Computed values

Task: estimate the r²SCAN+U result for cubic Cu<sub>3</sub>CdFe<sub>4</sub>O<sub>12</sub> [Im-3].
Answer: nearest neighbours (Cu–O) 1.85 Å, nearest neighbours (Fe–O) 1.99 Å and nearest neighbours (Cd–O) 2.62 Å

Task: estimate the r2SCAN meta-GGA result for orthorhombic TiPdCu<sub>2</sub> [Pmmn].
Answer: nearest neighbours (Cu–Cu) 2.57 Å and nearest neighbours (Ti–Pd) 2.60 Å

Q: What does r2SCAN meta-GGA give for tetragonal Hf<sub>4</sub>NiGe [I422]?
A: The nearest neighbours (Ni–Ge) is 2.66 Å and the nearest neighbours (Hf–Ni) is 2.77 Å.

Q: What does r2SCAN meta-GGA give for tetragonal La<sub>5</sub>ZnIn<sub>4</sub> [P4/mmm]?
A: The nearest neighbours (La–Zn) is 3.24 Å and the nearest neighbours (La–In) is 3.42 Å.

Task: estimate the r2SCAN meta-GGA result for Mg2RhAg [P4/mmm].
Answer: nearest neighbours (Mg–Ag) 2.75 Å and nearest neighbours (Mg–Rh) 2.75 Å

Q: What does r2SCAN meta-GGA give for cubic ScMgPdAu [F-43m]?
A: The nearest neighbours (Mg–Pd) is 2.84 Å and the nearest neighbours (Sc–Au) is 2.84 Å.

Task: estimate the r2SCAN meta-GGA result for monoclinic Nb<sub>2</sub>Fe<sub>3</sub>Pt<sub>4</sub> [C2/m].
Answer: nearest neighbours (Fe–Pt) 2.68 Å and nearest neighbours (Nb–Pt) 2.73 Å

Q: What does r²SCAN+U give for trigonal Ba<sub>3</sub>MnTi<sub>2</sub>O<sub>9</sub> [P-3m1]?
A: The nearest neighbours (Mn–O) is 1.95 Å, the nearest neighbours (Ti–O) is 1.99 Å and the nearest neighbours (Ba–O) is 2.79 Å.

Task: estimate the r²SCAN+U result for trigonal CoMnWO<sub>6</sub> [P-31c].
Answer: nearest neighbours (Mn–O) 1.90 Å, nearest neighbours (W–O) 1.92 Å and nearest neighbours (Co–O) 2.12 Å

Task: estimate the r²SCAN+rVV10 result for orthorhombic CCl<sub>2</sub>F<sub>2</sub> [Fdd2].
Answer: nearest neighbours (C–F) 1.34 Å and nearest neighbours (C–Cl) 1.76 Å

Task: estimate the r2SCAN meta-GGA result for monoclinic La<sub>3</sub>Pd<sub>4</sub>Si<sub>2</sub> [C2/m].
Answer: nearest neighbours (Pd–Si) 2.40 Å and nearest neighbours (La–Pd) 3.14 Å

Task: estimate the r2SCAN meta-GGA result for orthorhombic ScNbNi<sub>6</sub> [Pmm2].
Answer: nearest neighbours (Ni–Ni) 2.45 Å, nearest neighbours (Sc–Ni) 2.58 Å and nearest neighbours (Nb–Ni) 2.59 Å

Q: What does r2SCAN meta-GGA give for monoclinic AgPdF<sub>4</sub> [P2<sub>1</sub>/c]?
A: The nearest neighbours (Pd–F) is 1.95 Å and the nearest neighbours (Ag–F) is 2.25 Å.

Q: What does r2SCAN meta-GGA give for monoclinic Ba<sub>2</sub>AuZn<sub>2</sub> [C2/m]?
A: The nearest neighbours (Zn–Zn) is 2.63 Å, the nearest neighbours (Au–Zn) is 2.69 Å, the nearest neighbours (Ba–Zn) is 3.34 Å and the nearest neighbours (Ba–Au) is 3.39 Å.

Task: estimate the r²SCAN+U result for triclinic Bi<sub>25</sub>FeO<sub>39</sub> [P1].
Answer: nearest neighbours (Fe–O) 1.88 Å and nearest neighbours (Bi–O) 2.06 Å

Q: What does r2SCAN meta-GGA give for tetragonal ZrNiIn<sub>5</sub> [P4/mmm]?
A: The nearest neighbours (Ni–In) is 2.68 Å, the nearest neighbours (In–In) is 2.92 Å and the nearest neighbours (Zr–In) is 3.14 Å.